First-principles data

According to PBEsol, Cl1 Mn2 P1 (P3m1, #156) (FM state) has a net magnetic moment μ of 1.5 Bohr magnetons per atom.